DFT results

Formula; Case; Theory; Remark; Result
C49-TiSi2(021)/Si(110) interface with interstitial Cu; sheet concentration of 1.19×10¹⁴ atoms/cm²; DFT-r2SCAN; "another sort of site lies lower; an idealized interface; this method failed its lab check"; "n-type Schottky barrier height 0.30 eV; hole Schottky barrier height 0.48 eV"
crystalline Mo3NbN4 on amorphous HfO2 with 2 O/nm² between them; -; DFT-r2SCAN; "a learned potential made the glass; this method failed its lab check"; effective metal work function 4.471 eV